We ran optB88-vdW//rev-vdW-DF2 on adsorbed Si2Cl6 on Ni–Si-terminated NiSi(010) (lattice constants ordered b < a < c) (remark: the same calculation in rev-vdW-DF2 missed its lab check on binding energies) and found that its harmonic free energy of adsorption at 10 Pa (200 °C) is 0.60 eV, its harmonic free energy of adsorption at 10 Pa (300 °C) is 0.86 eV and its harmonic free energy of adsorption at 10 Pa (400 °C) is 1.12 eV.

When cyclic CH2CH2CH2CH2CHCH adsorbed on the Ir(111) surface is calculated with r²SCAN+rVV10//rev-vdW-DF2 (remark: the same calculation in rev-vdW-DF2 missed its lab check on binding energies), the harmonic free energy of adsorption at 10 Pa (200 °C) is -0.42 eV, the harmonic free energy of adsorption at 10 Pa (300 °C) is -0.14 eV and the harmonic free energy of adsorption at 10 Pa (400 °C) is 0.13 eV.

We ran optB88-vdW//rev-vdW-DF2 on MoO2 adspecies on the Si termination of Mo3Si(110) (remark: the same calculation in rev-vdW-DF2 missed its lab check on binding energies) and found that its harmonic free energy of adsorption at 10 Pa (200 °C) is -4.28 eV, its harmonic free energy of adsorption at 10 Pa (300 °C) is -3.99 eV and its harmonic free energy of adsorption at 10 Pa (400 °C) is -3.70 eV.

We ran optB88-vdW//rev-vdW-DF2 on PF3 adsorbed on Si-terminated PtSi(011) (axes b < a < c) (remark: the same calculation in rev-vdW-DF2 missed its lab check on binding energies) and found that its harmonic free energy of adsorption at 10 Pa (200 °C) is 0.82 eV, its harmonic free energy of adsorption at 10 Pa (300 °C) is 1.07 eV and its harmonic free energy of adsorption at 10 Pa (400 °C) is 1.32 eV.

We ran r²SCAN+rVV10//rev-vdW-DF2 on CH3CH2CH3* on Si-terminated t-WSi2(112) (remark: the same calculation in rev-vdW-DF2 missed its lab check on binding energies) and found that its harmonic free energy of adsorption at 10 Pa (200 °C) is 0.74 eV, its harmonic free energy of adsorption at 10 Pa (300 °C) is 0.95 eV and its harmonic free energy of adsorption at 10 Pa (400 °C) is 1.15 eV.

When AlHCl2/Al3Sc(111) with mixed Al/Sc termination is calculated with rev-vdW-DF2 (remark: this method missed its lab check on binding energies), the harmonic free energy of adsorption at 10 Pa (200 °C) is -0.44 eV, the harmonic free energy of adsorption at 10 Pa (300 °C) is -0.19 eV and the harmonic free energy of adsorption at 10 Pa (400 °C) is 0.05 eV.

We ran optB88-vdW//rev-vdW-DF2 on CO on the Mo/Si-terminated (110) surface of tetragonal MoSi2 (remark: the same calculation in rev-vdW-DF2 missed its lab check on binding energies) and found that its harmonic free energy of adsorption at 10 Pa (200 °C) is -0.85 eV, its harmonic free energy of adsorption at 10 Pa (300 °C) is -0.62 eV and its harmonic free energy of adsorption at 10 Pa (400 °C) is -0.40 eV.

We ran rev-vdW-DF2 on CH3N(CH3)CCH/NiAl(110) with mixed Al/Ni termination (remark: this method missed its lab check on binding energies) and found that its harmonic free energy of adsorption at 10 Pa (200 °C) is -1.05 eV, its harmonic free energy of adsorption at 10 Pa (300 °C) is -0.77 eV and its harmonic free energy of adsorption at 10 Pa (400 °C) is -0.49 eV.

When Co(EtCp)2 adsorbed on Si-terminated CoSi2(111) is calculated with rev-vdW-DF2 (remark: this method missed its lab check on binding energies), the harmonic free energy of adsorption at 10 Pa (200 °C) is -0.26 eV, the harmonic free energy of adsorption at 10 Pa (300 °C) is 0.05 eV and the harmonic free energy of adsorption at 10 Pa (400 °C) is 0.36 eV.

When Al(dmap)(CH3)2 adsorbed on Ni(111) (dmap: 1-dimethylamino-2-propoxide) is calculated with r²SCAN+rVV10//rev-vdW-DF2 (remark: the same calculation in rev-vdW-DF2 missed its lab check on binding energies), the harmonic free energy of adsorption at 10 Pa (200 °C) is -0.12 eV, the harmonic free energy of adsorption at 10 Pa (300 °C) is 0.16 eV and the harmonic free energy of adsorption at 10 Pa (400 °C) is 0.43 eV.

We ran rev-vdW-DF2 on SiHF3* on Rh(111) (remark: this method missed its lab check on binding energies; some starts fell apart, so it may be short-lived) and found that its harmonic free energy of adsorption at 10 Pa (200 °C) is 0.88 eV, its harmonic free energy of adsorption at 10 Pa (300 °C) is 1.09 eV and its harmonic free energy of adsorption at 10 Pa (400 °C) is 1.30 eV.

When AlClF2/RhAl(110) with mixed Al/Rh termination is calculated with rev-vdW-DF2 (remark: this method missed its lab check on binding energies; some starts fell apart, so it may be short-lived), the harmonic free energy of adsorption at 10 Pa (200 °C) is -0.72 eV, the harmonic free energy of adsorption at 10 Pa (300 °C) is -0.46 eV and the harmonic free energy of adsorption at 10 Pa (400 °C) is -0.20 eV.

When TiCl4 bound to the Si-terminated (210) face of TiSi (unit cell with b < c < a) is calculated with rev-vdW-DF2 (remark: this method missed its lab check on binding energies), the harmonic free energy of adsorption at 10 Pa (200 °C) is -1.06 eV, the harmonic free energy of adsorption at 10 Pa (300 °C) is -0.79 eV and the harmonic free energy of adsorption at 10 Pa (400 °C) is -0.52 eV.

We ran rev-vdW-DF2 on CH2CO* on Ru(10-15) (remark: this method missed its lab check on binding energies) and found that its harmonic free energy of adsorption at 10 Pa (200 °C) is -1.00 eV, its harmonic free energy of adsorption at 10 Pa (300 °C) is -0.72 eV and its harmonic free energy of adsorption at 10 Pa (400 °C) is -0.44 eV.

We ran rev-vdW-DF2 on Al(CH3CH(CH2)CH3)2(CH3) adsorbed on Al-terminated Al3Ti(110) (remark: this method missed its lab check on binding energies; some starts fell apart, so it may be short-lived) and found that its harmonic free energy of adsorption at 10 Pa (200 °C) is 0.47 eV, its harmonic free energy of adsorption at 10 Pa (300 °C) is 0.78 eV and its harmonic free energy of adsorption at 10 Pa (400 °C) is 1.08 eV.

We ran r²SCAN+rVV10//rev-vdW-DF2 on SiCl2 adspecies on the Si termination of TaSi2(10-12) (remark: the same calculation in rev-vdW-DF2 missed its lab check on binding energies) and found that its harmonic free energy of adsorption at 10 Pa (200 °C) is -1.03 eV, its harmonic free energy of adsorption at 10 Pa (300 °C) is -0.78 eV and its harmonic free energy of adsorption at 10 Pa (400 °C) is -0.53 eV.

We ran optB88-vdW//rev-vdW-DF2 on Cl* on Mo(110) (remark: the same calculation in rev-vdW-DF2 missed its lab check on binding energies) and found that its harmonic free energy of adsorption at 10 Pa (200 °C) is -3.35 eV, its harmonic free energy of adsorption at 10 Pa (300 °C) is -3.14 eV and its harmonic free energy of adsorption at 10 Pa (400 °C) is -2.93 eV.

When N2 adsorbed on Si-terminated Mo5Si3(110) is calculated with optB88-vdW//rev-vdW-DF2 (remark: the same calculation in rev-vdW-DF2 missed its lab check on binding energies), the harmonic free energy of adsorption at 10 Pa (200 °C) is 0.62 eV, the harmonic free energy of adsorption at 10 Pa (300 °C) is 0.84 eV and the harmonic free energy of adsorption at 10 Pa (400 °C) is 1.06 eV.

We ran RPBE//rev-vdW-DF2 on CH3/TiN(100) with mixed N/Ti termination (remark: the same calculation in rev-vdW-DF2 missed its lab check on binding energies) and found that its harmonic free energy of adsorption at 10 Pa (200 °C) is -0.32 eV, its harmonic free energy of adsorption at 10 Pa (300 °C) is -0.10 eV and its harmonic free energy of adsorption at 10 Pa (400 °C) is 0.12 eV.

When MoF5 adsorbed on Mo/N-terminated β-Mo2N(001) is calculated with rev-vdW-DF2 (remark: this method missed its lab check on binding energies), the harmonic free energy of adsorption at 10 Pa (200 °C) is -3.90 eV, the harmonic free energy of adsorption at 10 Pa (300 °C) is -3.58 eV and the harmonic free energy of adsorption at 10 Pa (400 °C) is -3.26 eV.

When atomic F adsorbed on Al/Co-terminated CoAl(110) is calculated with optB88-vdW//rev-vdW-DF2 (remark: the same calculation in rev-vdW-DF2 missed its lab check on binding energies), the harmonic free energy of adsorption at 10 Pa (200 °C) is -3.76 eV, the harmonic free energy of adsorption at 10 Pa (300 °C) is -3.56 eV and the harmonic free energy of adsorption at 10 Pa (400 °C) is -3.35 eV.

We ran rev-vdW-DF2 on CF3CHCHC(CF3)O on Al-terminated θ-CuAl2(001) (remark: this method missed its lab check on binding energies) and found that its harmonic free energy of adsorption at 10 Pa (200 °C) is -1.75 eV, its harmonic free energy of adsorption at 10 Pa (300 °C) is -1.43 eV and its harmonic free energy of adsorption at 10 Pa (400 °C) is -1.11 eV.

We ran r²SCAN+rVV10//rev-vdW-DF2 on AlHI2 adsorbed on Al-terminated RuAl(100) (remark: the same calculation in rev-vdW-DF2 missed its lab check on binding energies) and found that its harmonic free energy of adsorption at 10 Pa (200 °C) is -1.59 eV, its harmonic free energy of adsorption at 10 Pa (300 °C) is -1.31 eV and its harmonic free energy of adsorption at 10 Pa (400 °C) is -1.03 eV.

We ran RPBE//rev-vdW-DF2 on O2 adsorbed on Hf/N-terminated HfN(100) (remark: the same calculation in rev-vdW-DF2 missed its lab check on binding energies; the program warned about an electronic state) and found that its harmonic free energy of adsorption at 10 Pa (200 °C) is -2.37 eV, its harmonic free energy of adsorption at 10 Pa (300 °C) is -2.12 eV and its harmonic free energy of adsorption at 10 Pa (400 °C) is -1.87 eV.